Computed values

- cubic AlIr (space group No. 221), Si_{Ir} center: r²SCAN partial charge on silicon from Bader analysis -0.91 e, local magnetic moment on Si 0 μB, trace of the relaxation volume tensor 2.7 Å3, minimum Si-Al distance 2.61 Å, minimum Si-Ir distance 2.97 Å
- reaction Al(Me-amd)I2* → AlI2* + Me-amd* on Al/Cu-terminated θ-CuAl2(101), Me-amd: N,N'-dimethylacetamidinate: rev-vdW-DF2 (remark: this method missed its lab check; the top lies below the separated reactants or products) forward activation barrier from the adsorbed reactant 0.30 eV, transition-state energy referenced to the vapor-phase reactant -1.44 eV
- sublimation Ce2(OtBu)8(s) → Ce2(OtBu)8(g), molecular crystal, space group P21/c, 2 formula units per primitive cell: rev-vdW-DF2 (remark: this method missed its lab check on differences between like compounds) Δ_subE_ZPE -2.1 kJ/mol
- dissociation of adsorbed WOF₄ into adsorbed WOF₃ and F on W-covered, Si-terminated tetragonal WSi₂(112) (18.5 W nm⁻²), 1.24 nm² cell: harmonic transition-state theory on RPBE//rev-vdW-DF2 (remark: the layer is metastable; only an estimate, as no saddle converged; may be too fast, as any rise to the separated fragments isn't counted) log10 of the reactive sticking coefficient at 300 °C 0.0
- (101) surface of α-cristobalite SiO₂ with a single-silanol density of 4.9 nm⁻², C atom (in C12H21O5Ti; bonded to 3 H and C; C-C 1.51 Å; one of 4 alike) of the adsorbed product of the step O-Ti(C5Me5)(OMe)2* + O3 → O-Ti(OMe)2(C5Me5O3)* (earlier: Ti(C5Me5)(OMe)3 binds at O-H and loses OMe as MeOH), coverage 0.61 per nm²: HSE06 ΔSCF on r²SCAN+rVV10 geometries (remark: not checked against measurements; the product may have lower forms) core-level C 1s binding-energy shift (relative to C bonded to 3 H and C in gaseous Ti(C5Me5)(OMe)3) -0.09 eV
- cubic GaSb (space group No. 216), under a constant hydrostatic pressure of 4 GPa: r²SCAN cell parameter a 6.005 Å [lab value: GaSb (zincblende, F-43m) at ambient pressure: a = 6.095 Å (77 K)]
- bare tetragonal SrTiO3(001), SrO-ended, etch step SF4(g) → F (on 2 Sr) + F (on 3 Sr and 1 Ti) + SF2 (on 2 O and 2 Sr), with the surface's Ti-O, Sr-O and Sr-O parted (SF4 breaking its S-F bond), 1.21 nm² cell: r²SCAN+rVV10 (remark: the path starts from an adduct; the saddle covers only a later part of the step) ZPVE correction to the energy barrier measured from the first point of the pathway -0.01 eV
- Au at the [001] Σ13 (320) symmetric tilt grain boundary in fcc Cu, one solute atom per 0.69 nm²: r²SCAN (remark: this method missed its lab check) ΔE_seg for the most stable segregation site, bulk Cu substitutional reference (negative = attractive) -0.65 eV